DFT results

Calculations on monoclinic HfZr7Pt2Cu2 (#8) with r²SCAN yield a mean distance from Hf to its 13 nearest neighbours of 3.091 Å and a mean distance from Zr to its 13 nearest neighbours of 3.116 Å.